With HSE, we obtain for sodium lithium indium fluoride (NaLi2InF6) [R3, no. 146] a volume of 12.0 Å³/atom.
With PET-OMat-S (machine-learned potential), we obtain for intermetallic Re3Pt12Co [P4/mmm, no. 123] a volume of 15.3 Å³/atom.